Computed values

r²SCAN gives Ba3Ag2Ge2Te (R-3m) a volume of 32 Å³ per atom.